Simulation summary

At the DFT (r2SCAN) level, orthorhombic titanium orthosilicate (TiSiO₄) (C222₁, orthorhombic) shows a formation enthalpy of -3.09 eV atom⁻¹.
At the hybrid DFT (HSE06) level, tetragonal Al₂Ag₄Y₅Gd (I4/mmm, tetragonal) shows a net spin moment of 0.60 Bohr magnetons per atom.
At the DFT-PBEsol level, tetragonal NiIr₅ (P4/mmm, tetragonal) (biaxially strained by -1% in the (110) plane) (remark: without LO-TO splitting) shows an ω_max(Γ) of 265 cm^-1.
According to DFT (r2SCAN), Pt3CuAl2 (P3m1) (+3.6% biaxial strain in the (0001) plane) has a DOS within ~0.2 eV of E_F of 0.475 states/eV per atom, an energy relative to the unstrained structure of 28.49 meV atom⁻¹ and a ⟨σ_∥⟩ (tension positive) of 7.698 GPa.
At the DFT-PBEsol level, Mo2IrRh (P4/mmm) shows an incompressibility of 319 GPa.
According to PET-OMAD-S (machine-learned potential), Ga7P2As5 (R3m) has a G_Hill of 38.47 GPa, a Hill Young's modulus E_H of 96.96 GPa, a C11 of 127.1 GPa, a C12 of 41.60 GPa, a C13 of 33.20 GPa and a C33 of 136.0 GPa.
According to hybrid DFT (HSE06), Zr2TiHfO8 (Imm2) has a crystallographic density D_x of 6.168 g/cm³, an average nearest-neighbor distance of 2.011 Å, a lattice parameter along the a axis of 6.754 Å, a lattice parameter b of 6.757 Å, a length of lattice vector c of 6.333 Å and an average Hf-site bond length (6 nearest neighbors) of 2.073 Å.
According to PET-OMat-S (machine-learned potential), monoclinic CdZnBa₃Sb₄ (Cm, monoclinic) has a cell volume per atom of 35.3 Å³ per atom.